Simulation summary

crystal, case, functional, remark, energy relative to the polar form [meV per 10-atom cell]
single-layer CuInP2Se6 with the CuInP2S6 structure, "at +1% biaxial strain, in a form with the mobile ion in the middle plane, moved towards the phosphorus, on the polar form's lattice", r2SCAN+rVV10, not checked against measurements, 136.56
a CuInP2S6-type monolayer of CuYP2S6, "in a form with no polar shift, on the polar form's lattice", r2SCAN+rVV10, not checked against measurements, 179.18